{"formula": "Ni3Ir2Pt2", "sg": "C2/m", "xc": "DFT-r2SCAN", "Ni 3d PDOS at E_F (states/eV/Ni atom)": 1.28, "Ir 5d PDOS at E_F (states/eV/Ir atom)": 1.13, "Pt 5d PDOS at E_F (states/eV/Pt atom)": 0.67}
{"formula": "Zr4RhCd", "sg": "P4/mmm", "xc": "DFT-r2SCAN", "Zr 4d PDOS at E_F (states/eV/Zr atom)": 0.68, "Rh 4d PDOS at E_F (states/eV/Rh atom)": 0.46, "Cd 4d PDOS at E_F (states/eV/Cd atom)": 0.015}